At the PET-OMAD-S (machine-learned potential) level, ordered GeS0.375Se0.625 (P2/m, no. 10) (remark: without LO-TO splitting) shows a top optical phonon of 220 cm⁻¹.
According to WC, eta-Fe2C has a density of states within about 0.2 eV of the Fermi level of 0.816 states/eV per atom, a spin polarisation near the Fermi level of -51.43 % and a largest spin moment on one atom of 1.561 μB.
According to PBEsol, Ti2PbSrO6 (Pmm2, no. 25) (+3% shear, axes [001] and [100]) has an energy relative to the unstrained cell of 2.431 meV/atom and a shear stress of 2.237 GPa.
At the MACE-MPA-0 (machine-learned potential) level, Mg2Zn3O5 (R3m) shows a bulk modulus of 124 GPa.
At the PBEsol level, hcp Hf (P63/mmc) (remark: without LO-TO splitting) shows a top optical phonon of 105 cm⁻¹.
At the PBE level, ordered Zr0.5Ti0.5N (R-3m, no. 166) (under an applied pressure of 10 GPa) shows a lattice constant a of 3.102 Å, a lattice constant c of 15.12 Å, a density of 6.609 g/cm³, a mean distance to the nearest neighbour of 2.165 Å, a shortest distance from Ti to its first shell of neighbours of 2.140 Å and a longest distance from Ti to its first shell of neighbours of 2.140 Å.
At the Stillinger-Weber (force field) level, ZnCd5S5Se (P2, no. 3) (+3% axial strain in the [001] direction) shows a volume of 24.8 Å³ per atom.
At the r²SCAN level, ZnVAs (C2, no. 5) (remark: doubtful: it includes the strain energy of another functional's geometry) shows an energy of formation of -0.07 eV per atom.
At the PET-OMat-S+D3(BJ) (machine-learned potential) level, PbCsI2Br (Pmmm, no. 47) (P21/m before relaxation) shows an energy relative to the Pmmm structure of 0.00 meV/atom.
At the PET-OMat-S (machine-learned potential) level, Ti2CGe MAX phase (P63/mmc, no. 194) (-1.5% axial strain in the [0001] direction) shows a volume of 13.3 Å³ per atom.
At the PBEsol level, VMnAsP (P3m1, no. 156) (under an applied pressure of 1.5 GPa) shows a lattice constant a of 3.182 Å, a lattice constant c of 6.103 Å, a density of 6.570 g/cm³, a mean distance to the nearest neighbour of 2.342 Å, a shortest distance from V to its first shell of neighbours of 2.383 Å and a longest distance from V to its first shell of neighbours of 2.478 Å.
According to PET-OMat-S (machine-learned potential), ordered Ru3Ge0.5Sn0.5 (R-3m, no. 166) has a volume of 15.0 Å³ per atom.
At the PBE level, MoTi4C5 (R-3m, no. 166) (ε = +1.5% along [0001], all other strain components zero) shows a density of states within about 0.2 eV of the Fermi level of 0.245 states/eV per atom, an energy relative to the unstrained cell of 3.420 meV/atom and a uniaxial stress, positive in tension of 7.394 GPa.
According to rigid-ion Morse (force field), Ba2Zr2Ge3O12 (R-3) (remark: without LO-TO splitting) has a top optical phonon of 875 cm⁻¹.
According to PBE, ordered ZnS0.5Se0.5 (P3m1, no. 156) (biaxial ε∥ = +1%, (0001) plane) has a mean electron mass of 0.13 electron masses.
According to PBEsol, CuTa (R-3m, no. 166) (remark: doubtful: it includes the strain energy of another functional's geometry) has an energy relative to the P63/mmc structure of -323.7 meV/atom.
At the PBE level, Zn5C2Te (P-62m, no. 189) shows a calculated band gap of 0.00 eV.
At the PBEsol level, Sb2RuAlO6 (C2/m, no. 12) (under an applied pressure of 12 GPa) shows a longest distance from Al to its first shell of neighbours of 1.914 Å and a change in volume of -6.833 %.
At the PBEsol level, ordered Ba0.75Sr0.25SnO3 (Pmm2, no. 25) (+2.4% axial strain in the [100] direction) shows a longest distance from Sr to its first shell of neighbours of 3.198 Å and a mean transverse strain of -0.535 %.
According to PBE, Sn2CoPd5 (Pmm2, no. 25) (under an applied pressure of 2.5 GPa) has a net moment of 0.21 μB per atom.
According to PBEsol, Ni2PtCo2Fe5 (P4mm, no. 99) has a net moment of 1.84 μB per atom.
According to PBE, CoTi5Sb9 (P4/n, no. 85) has a largest spin moment on one atom of 0.000 μB.
At the SevenNet-0 (machine-learned potential) level, Sn3Mg (Cmmm, no. 65) shows a volume of 26.2 Å³ per atom.
At the PBEsol level, Ag4SrPSb (R3m, no. 160) (biaxial ε∥ = -1%, (0001) plane) shows a density of states within about 0.2 eV of the Fermi level of 0.175 states/eV per atom, an energy relative to the unstrained cell of 2.325 meV/atom and a mean in-plane stress, positive in tension of -1.758 GPa.
According to PBE, a two-dimensional structure of GaTe (strained -0.75% along both in-plane axes) has a mean distance to the nearest neighbour of 2.583 Å, a height between the outermost atoms of 5.052 Å, a shortest distance from Te to its first shell of neighbours of 2.694 Å and a longest distance from Te to its first shell of neighbours of 2.694 Å.
According to MACE-MPA-0 (machine-learned potential), Nb2ZrBa3O9 (P-3m1, no. 164) (remark: without LO-TO splitting) has a top optical phonon of 563 cm⁻¹.
At the PBE level, GaB3N3P (P-6m2) (remark: doubtful: it includes the strain energy of another functional's geometry) shows an energy of formation of 1.45 eV per atom.
At the PW91 level, perovskite CdCsF3 (biaxial ε∥ = -0.8%, (001) plane) (remark: doubtful) shows a hole mass (harmonic mean over directions) of 1.017 m_e.
At the r²SCAN level, Al4W (Cm, no. 8) shows a lattice constant a of 5.238 Å, a lattice constant b of 17.68 Å, a lattice constant c of 5.197 Å, a density of 6.128 g/cm³, a mean distance to the nearest neighbour of 2.608 Å and a β of the conventional cell of 99.74 °. Experiment gives it a density of 6.04 g/cm³ (X-ray).
At the SCAN level, WNb (Pm-3m, no. 221) shows a density of states within about 0.2 eV of the Fermi level of 0.547 states/eV per atom and a mean Fermi velocity of 8.722 10⁵ m/s.
At the LDA level, Hf3Mo3C2N4 (P3m1) shows a volume of 10.7 Å³ per atom.
At the PBEsol level, Sr2ScTaO6 (Pmm2) shows a density of 6.246 g/cm³, a mean distance to the nearest neighbour of 2.120 Å, a lattice constant a of 4.028 Å, a lattice constant b of 8.138 Å, a lattice constant c of 4.032 Å and a mean distance from the Sc site to its 5 nearest neighbours of 2.037 Å.